Within HSE06@PBE, BaHgF4 [R-3m] (using the BaCdF4 cell parameters) is found to have a calculated Eg^dir of 4.543 eV.